Computed values

GGA-PBEsol gives Si diffusion along the Σ11 (332)[1-10] symmetric tilt grain boundary in fcc Al (remark: the same calculation in r2SCAN missed its lab check) a segregation energy from its most stable site in bulk Al (negative if bound) of -0.25 eV.